First-principles data

We ran PBEsol on Si: silicon with 3 N added, in charge state +1, structure 867891 and found that its energy change from the start is -2.80 eV.